compound & space group & case & method & remark & result \\
\hline
YTaN & R-3m & - & r²SCAN & - & max. atomic moment 0.11 μ_B; magnetization 0.00 T; abs(P(EF)) 0.00 %; lowest energy among non-FM spin configurations, referenced to FM -11 meV per magnetic atom \\
Y2BeSi3 & P6/mmm & (21-31) surface & r²SCAN & - & surface formation energy 1.28 J/m^2 \\
NaBa2IrO6 & Fm-3m & - & r²SCAN & - & max. atomic moment 0.73 μ_B; magnetization 0.00 T; abs(P(EF)) 0.00 %; lowest energy among non-FM spin configurations, referenced to FM -15 meV per magnetic atom \\
Mn2Rh2S5 & Pbcn & - & r2SCAN+rVV10 & - & calculated direct band gap 0.72 eV \\
YOsO4 & P-1 & - & HSE & - & mean atomic volume 12.1 Å^3/atom \\
Be3SiB2 & P31 & - & r²SCAN & - & density 2.48 g cm⁻³; crystal binding energy relative to isolated atoms 4.78 eV/atom \\
RbMnO2 & I-42d & - & r2SCAN+U & - & degree of spin polarisation of a current flowing in the best direction 0.00 %; maximum altermagnetic spin splitting 0.00 eV; avg. altermagnetic splitting ΔE_avg 0.000 eV; stabilization energy of the best altermagnetic state over the best non-altermagnetic state -104.3 meV per magnetic atom \\
LuNi7O8 & I4/mmm & - & r2SCAN+U & - & density 7.59 g cm⁻³; energy above the convex hull of competing phases 162 meV/atom; total density of states (TDOS) at EF 0.26 per eV per atom \\
ScIrH3 & P-3m1 & - & r²SCAN & the crystal is unstable & mean reaction energy for full H2 release 0.17 eV per molecule \\
Ca5P8 & C2/m & - & r²SCAN & - & incompressibility 56 GPa \\
P3O7 & Pnma & (1 0 0) surface & r²SCAN & - & VBM depth below vacuum 7.57 eV \\
ordered Ta0.5Nb0.5Ir3 & P4/mmm & - & r²SCAN & - & incompressibility 346 GPa \\